Simulation summary

crystal; symmetry; functional; result
Ti6ZnIn; Pm-3; r²SCAN; largest spin moment within a sphere 0.50 μB
CaMnZnP; P4/nmm; r²SCAN; largest spin moment within a sphere 3.41 μB
CoRhAs; P4/nmm; r²SCAN; largest spin moment within a sphere 0.76 μB
La2FePtN; P4/mmm; r²SCAN; largest spin moment within a sphere 2.22 μB
Tl3PaV2S6; C2/m; r²SCAN; largest spin moment within a sphere 2.25 μB
Ca3MnO4; Pmmm; r2SCAN+U; largest spin moment within a sphere 4.33 μB
Eu5Pb3; I4/mcm; r²SCAN; "largest spin moment within a sphere 6.96 μB; best other order less best altermagnet -28 meV per magnetic atom"
Ca2LaUS6; R3; r2SCAN+rVV10; largest spin moment within a sphere 1.20 μB
RbLiFe2I8; P-3; r2SCAN+U+rVV10; largest spin moment within a sphere 3.82 μB
AgBiFe2O6(O2); P1; r2SCAN+U; largest spin moment within a sphere 3.79 μB
La2FeZnN; P4/mmm; r²SCAN; largest spin moment within a sphere 2.22 μB
VTe; P4/nmm; r2SCAN+rVV10; largest spin moment within a sphere 1.75 μB